DFT results

At the PBEsol ΔSCF on r²SCAN+rVV10 geometries level, a C atom (in C2H7O2Si; bonded to 3 H and O) of the adsorbed product of the step O-SiMe(OMe)2* + H2O → O-SiMe(OH)(OMe)* + MeOH (earlier: SiMe(OMe)3 binds at O-H and loses OMe as MeOH) on SiO$_2$ (amorphous, 4.1 surface OH per nm²) (coverage 0.69 per nm²) (remark: its lab check passed, but had no case like this; one small patch, and a learned potential made the glass; the surface is metastable, as it has a lower form; the product may have lower forms) shows a C 1s binding energy (referenced to the vacuum level of the adsorbate-free surface, calibrated to one measured line) of 292.16 eV.
According to HSE06 ΔSCF on r²SCAN+rVV10 geometries, a C atom (bonded to H, 2 C and Hf; one of 5 alike) of intact adsorbed HfCp(NMe2)3 on fluorinated monoclinic HfO2(001), with 7.6 bridging F per nm² (coverage 0.95 per nm²) (remark: its lab check passed, but had no case like this; one of several forms of this termination; the surface is metastable, as it has a lower form) has a C 1s binding energy (referenced to the vacuum level of the adsorbate-free surface, calibrated to one measured line) of 290.19 eV.